First-principles data

| Formula | Symmetry | System | Method | Remark | Result |
|---|---|---|---|---|---|
| Y-doped wurtzite Al0.75Sc0.25N with Y on 16.7% of cation sites | - | stress-free, one quasi-random Al28Sc12Y8N48 cell | LDA | - | low-frequency dielectric constant for E ⊥ c, clamped cell 10.69; c-axis static dielectric constant, strain-clamped 15.21 |
| gaseous InH | - | name: indium monohydride | PBE0-D3(BJ)//ωB97X-D3(BJ) | not checked against measurements | VIE 7.94 eV; adiabatic ionisation potential (AIP) 7.92 eV; EA_vert 0.35 eV; EA_ad 0.37 eV; vertical electron detachment energy of the anion 0.36 eV |
| SiH2Cl2 adsorbed on fluorinated α-Al2O3(0001), with 15.3 bridging F per nm² | - | coverage 0.73 per nm², intact | r2SCAN+rVV10 | - | shortest non-bonded adsorbate Cl to surface Al distance 3.80 Å; largest Si-Cl bond length change, adsorbed minus free molecule 0.003 Å; largest Si-H bond length change, adsorbed minus free molecule -0.001 Å |
| silicon nitride | - | PKA on the N sublattice, β-Si3N4 structure, off the threefold axes, bonded to 3 Si, 182-atom cell at 0 K, kicked along [0.21 -0.78 0.57 1], 27° from pointing at a bonded neighbour, on a line that passes 0.8 Å from the Si atom 1.5 Å ahead, one trajectory after a recoil of 24.8 eV | r2SCAN molecular dynamics | - | E_kin of the PKA at 25.95 fs 3.01 eV; E_kin of the PKA at 39.89 fs 0.73 eV; E_kin of the PKA at 60.31 fs 0.16 eV; E_kin of the PKA at 87.08 fs 0.88 eV; E_kin of the PKA at 130.41 fs 0.14 eV; E_kin of the PKA at 194.42 fs 0.14 eV |
| zincblende GeSi | F-43m | gallium substitutional on germanium (Ga_Ge), ordered model, charge -1, no free-carrier scattering | PBEsol (partly with r2SCAN force constants) + T-matrix and Boltzmann transport | the same calculation in r2SCAN missed its lab check on dopants that give free carriers; the real, disordered material conducts heat much less well | defect concentration for a 10% reduction in lattice thermal conductivity at 300 K 1.1e+20 cm^-3 |
| 2×1-reconstructed Si(001) with all other surface sites terminated by H | - | reaction Si2Cl6(g) → Si2Cl5* + Cl* (dissociative adsorption) at the two atoms of one dimer (bare Si and bare Si), 2.36 nm² cell | transition-state theory on HSE06-D3(BJ)//r2SCAN+rVV10 | r2SCAN+rVV10 missed its lab check on barriers | log10 of the first-order rate constant in s⁻¹ for barrier crossing from the adsorbed state at 800 °C 11.0; log10 of the first-order rate constant in s⁻¹ for barrier crossing from the adsorbed state at 1000 °C 11.1 |
| amorphous In-Ga-Zn-O (In:Ga:Zn = 4:1:1) | - | O atom (bonded to 1 In, 1 Ga and 1 Zn; 2.40 Å from the defect) at interstitial H (charge -1; as H on metal; nearest metals Zn at 1.7 Å, Ga at 1.7 Å, Zn at 2.3 Å, Zn at 2.7 Å and Ga at 3.1 Å) | r2SCAN | such values missed their lab check; a learned potential made the glass; usually not the lowest form at this charge | C_Q(¹⁷O) 4.39 MHz; quadrupole asymmetry parameter η 0.40 |
| gallium(III) arsenide | F-43m | 1/6[11-2](111) slip, in the glide set, with 10×10²⁰ free holes per cm³ | HSE06 on r2SCAN geometries | not checked against measurements | unstable SFE with out-of-plane relaxation only 1035 mJ/m²; generalized stacking fault energy (GSFE) at the end of the slip path, relaxed only normal to the fault plane 40.1 mJ/m² |
| the reaction 2 Ni(EtCp)2(g) + 4 SiHCl3(g) → Ni2Si(s) + 4 EtCpH(g) + 3 SiCl4(g) | - | EtCpH: 1-ethylcyclopentadiene | RPBE//rev-vdW-DF2 | this method missed its lab check, putting depositions too far uphill | reaction energy from total electronic energies -3.46 eV; Δ_rG at 200 °C, p_i = 1 bar for every gas -3.74 eV; Δ_rG at 300 °C, p_i = 1 bar for every gas -3.83 eV; Δ_rG at 400 °C, p_i = 1 bar for every gas -3.92 eV |
| Ti-doped Cu(110) (one substitutional dopant, site 3.7 Å below the surface) | - | - | BEEF-vdW on rescaled rev-vdW-DF2 geometries | the same calculation in rev-vdW-DF2 missed its lab check on pure metals | energy to replace one copper atom with titanium using the elemental solids as reservoirs 0.30 eV |
| 4H-silicon carbide | P6_3mc | boron substitutional on carbon (B_C), 4H polytype, charge 0, spin 1/2, on the quasi-cubic site of C, about C1 symmetry, nucleus: Si with 3 C at 1.87 to 1.90 Å and 1 B at 1.99 Å, 1.99 Å from the atom with the most spin | HSE06 | the isotropic part lacks core polarization | isotropic hyperfine interaction with the ²⁹Si nucleus -25.3 MHz; ²⁹Si dipolar hyperfine coupling T (A∥ = a_iso + 2T) -20.2 MHz |
| pristine Pt(111) | - | one impact of a neutral 14.3 eV Xe atom, incident at 45° from the normal, on a line that passes 1.63 Å from Pt at the top and 1.95 Å from Pt at the top, slab at 0 K | r2SCAN molecular dynamics | not checked against measurements; one trajectory, not a mean | number of substrate bonds left broken 0.00 |